Calculated properties

DFT-HSE06 gives wurtzite AlN co-doped with Sr (8.33% of cation sites) and Si (8.33% of cation sites) (zero external stress, random alloy modelled by one Al40Sr4Si4N48 SQS) (remark: not checked against measurements) an a of 3.155 Å and a c-axis lattice parameter of 5.070 Å.
DFT (LDA) gives Sc-doped wurtzite AlN with Sc on 27.1% of cation sites ((0001) thin film under -1% biaxial strain, one quasirandom Al35Sc13N48 supercell) (remark: not checked against measurements) an a of 3.179 Å and a c-axis lattice parameter of 5.006 Å.
DFT-PBEsol predicts that wurtzite GaN co-doped with Be (25% of cation sites) and Si (25% of cation sites) (zero external stress, random alloy modelled by one Ga24Be12Si12N48 SQS) (remark: not checked against measurements) has an a of 3.037 Å and a c-axis lattice parameter of 4.942 Å.
DFT (LDA) gives perovskite SrTiO3:Hf (1 Hf_Ti per 4 f.u.) (biaxially strained (110) film, ε = 0%, space group P1, pseudo-cubic frame with a ≤ b) (remark: not checked against measurements; for one orientation of the dopants) a lattice constant a of 3.890 Å, a lattice constant b of 3.909 Å, a c-axis lattice constant of 3.903 Å, a volume per f.u. of 59.34 Å³, an average bond angle at anions shared by neighboring octahedra of 165.7 degrees and a largest departure of a unit-cell angle from 90° of 0.2 degrees.
DFT (LDA) predicts that anatase TiO2:Ta,N (1 Ta replacing Ti, 1 N replacing O, 16-formula-unit cell) (most favorable arrangement found, cell and ions relaxed, space group Pm, axes referred to ideal anatase, a ≤ b) (remark: not checked against measurements) has a lattice constant a of 3.744 Å, a lattice constant b of 3.765 Å, a c-axis lattice constant of 9.502 Å and a volume per f.u. of 33.48 Å³.
DFT (LDA) predicts that hexagonal Al0.75Sc0.25N (layered, basal planes fixed flat) with 18.8% Be cation-site occupancy and a compensating N-site vacancy fraction of 6.25% (zero external stress, random alloy modelled by one Al27Sc12Be9N45 SQS) (remark: not checked against measurements) has an a of 3.344 Å and a c-axis lattice parameter of 4.172 Å.
DFT-r2SCAN gives zinc-blende-type AlN alloyed with Er at a cation fraction of 33.3% (zero external stress, random alloy modelled by one Al32Er16N48 SQS) (remark: not checked against measurements) an a of 4.643 Å.
r2SCAN+rVV10 gives zincblende Al0.67Sc0.33N with 2.08% of the cations replaced by Be and 2.08% of the anions by O (zero external stress, random alloy modelled by one Al31Sc16BeN47O SQS) (remark: not checked against measurements) an a of 4.525 Å.